Task: estimate the DFT (r2SCAN) result for YPd4Au [No. 216].
Answer: colour CIELAB (L*) 80, colour CIELAB (a*) 3, colour CIELAB (b*) -3 and colour CIELAB (C*) 4

Q: What does r2SCAN+rVV10 give for La4RuSe2S [No. 10]?
A: The colour CIELAB (L*) is 65, the colour CIELAB (a*) is -5, the colour CIELAB (b*) is -2 and the colour CIELAB (C*) is 5.

Q: What does DFT (r2SCAN) give for Ca3RhC4 [No. 12]?
A: The colour CIELAB (L*) is 60, the colour CIELAB (a*) is -3, the colour CIELAB (b*) is -2 and the colour CIELAB (C*) is 3.

Q: What does DFT (r2SCAN) give for TaCoB3 [Cmcm]?
A: The colour CIELAB (L*) is 79, the colour CIELAB (a*) is 1, the colour CIELAB (b*) is 5 and the colour CIELAB (C*) is 5.

Task: estimate the DFT (r2SCAN) result for CaNiRuB2 [No. 119].
Answer: colour CIELAB (L*) 72, colour CIELAB (a*) -1, colour CIELAB (b*) 8 and colour CIELAB (C*) 8

Task: estimate the DFT (r2SCAN) result for Mg14AlSi [No. 187].
Answer: colour CIELAB (L*) 95, colour CIELAB (a*) 0.00, colour CIELAB (b*) 0.00 and colour CIELAB (C*) 0.00

Task: estimate the DFT (r2SCAN) result for La4Zn3Si [P4/mmm].
Answer: colour CIELAB (L*) 81, colour CIELAB (a*) -2, colour CIELAB (b*) 2 and colour CIELAB (C*) 3

Task: estimate the DFT (r2SCAN) result for MgRhPt2B [No. 123].
Answer: colour CIELAB (L*) 83, colour CIELAB (a*) -4, colour CIELAB (b*) 0.00 and colour CIELAB (C*) 4